Simulation summary

Task: estimate the r2SCAN result for Sc substituting for Al at the coincidence interface of Al3Sc(111) with N-terminated WC-type TaN(0001) (substituting on the most compressed Al site, one antisite atom per 0.87 nm², matched at 1:4 surface cells, rotated by 0°, TaN strained by -1.6% and -1.6%) (remark: not checked against measurements; an idealized interface, with no sites tried inside the TaN).
Answer: segregation energy from substitutional solution in the Al3Sc bulk (negative when the solute is bound) -1.73 eV

Task: estimate the PBEsol result for Al on the Sc site at the coincidence interface between Al3Sc(111) and Ti-terminated TiN(111) (one antisite in an interface area of 0.87 nm², surface-cell ratio 1:4, relative rotation 0°, mismatch accommodated in TiN (-3.4%, -3.4%)) (remark: not checked against measurements; an idealized interface, with no sites tried inside the TiN).
Answer: energy change on moving the solute from a substitutional site in bulk Al3Sc to the most stable segregation site -1.50 eV